Task: estimate the r2SCAN+DMFT at 600 K with a fixed double counting, paramagnetic result for tetragonal Al4CuFe3 (space group I4/mmm, no. 139) (double counting: fixed, bands: r2scan, kelvin: 600).
Answer: DMFT spectral gap in the paramagnetic state 0.0 eV, largest dynamically screened local magnetic moment along a single axis in the paramagnetic phase (DMFT) 0.51 μB and largest DMFT instantaneous on-site magnetic moment (z component) 1.68 μB